trigonal tellurium, carbon at a substitutional site | r²SCAN+rVV10 | Bader charge of the C atom in charge state 0: -0.98 e | Bader charge of the C atom in charge state -1: -1.02 e | Bader charge of the C atom in charge state -2: -1.09 e
amorphous SiOₓ with x = 1.5 (modelled as Si44O66), reaction Si-O + H2O → Si-OH + H-O of one molecule with one Si-O bond, at one 1.64 Å bond picked as typical, with the attacked Si bonded to 4 O, and the leaving O to 2 Si at an angle of 124° to the bond, at the transition state | r²SCAN+rVV10 (remark: the glass is a bond-switching model; the highest of 2 saddles; a higher saddle may lie on the way) | imaginary frequency ω_i of the unstable mode in an otherwise rigid glass: 931 cm⁻¹ | Si(attacked)–O(leaving) distance: 1.83 Å | distance between the attacked Si and the O of the molecule: 1.83 Å | distance between the O of the molecule and the transferred H: 1.34 Å | distance between the leaving O and the transferred H: 1.14 Å
Ru(0001) (clean surface), (2,4-dimethylpentadienyl)(ethylcyclopentadienyl)ruthenium adsorbed on a full inhibitor layer of aniline (bound by aniline → C6H6N* + ½ H2; 1.9 per nm²), less one molecule per cell,, 1.57 nm² cell | r²SCAN+rVV10 (remark: not checked against measurements) | molecular E_ads, negative for exothermic adsorption: -1.43 eV
gaseous Ni(dmae)2, dmae: 2-dimethylaminoethoxo | r²SCAN-D4//PBE0-D3(BJ) (remark: a ground state's spin is unsure) | relative energy of the triplet state (singlet = 0): 20.8 kJ mol⁻¹